DFT results

Crystal, Space group, Functional, Remark, Energy of mixing from La2TiN2S2 and La2TiN2Te2 in the I4/mmm structure [meV/atom]
TiLa2N2TeS, "I4mm, #107", OFR2, doubtful: it includes the strain energy of another functional's geometry, 8.982